Calculated properties

r2SCAN gives a Zn atom (bonded to 5 O at 1.92 to 2.38 Å) in amorphous In-Ga-Zn oxide (In:Ga:Zn = 1:1:4) (defect-free, quenched sample 2) (remark: such values missed their lab check; a learned potential made the glass) a QCC C_Q for Zn-67 of -15.9 MHz and a ηQ of 0.88.

HSE06 on r²SCAN geometries gives a Zn atom (bonded to 5 O; to 4 O without the defect; 3.75 Å from the defect) at an O vacancy holding one H (charge +1; as H on metal; the missing O was bonded to 2 In and 2 Zn; nearest metals In at 2.0 Å, Zn at 2.2 Å, Zn at 2.2 Å, In at 2.6 Å and Zn at 3.2 Å) in non-crystalline InGaZnO4 (remark: such values missed their lab check; a learned potential made the glass) a QCC C_Q for Zn-67 of 21.9 MHz.